{"formula": "single oxygen vacancy flanked by 2 N that substitute for 2 O, near the interface of amorphous HfO₂ on amorphous In₂O₃", "case": "0.0 Å deep in a-HfO₂, measured from interface 1", "xc": "TASK", "remark": "one site in one model; a metastable level in HSE06; involves a charge at which two N have bonded as N2 or its anion; includes a wider rearrangement of the stack; an unsure charge correction; its depth differs with its charge; the same calculation in HSE06 missed its lab check", "(+5/+4) charge transition level above the VBM of amorphous In₂O₃ [eV]": 1.62}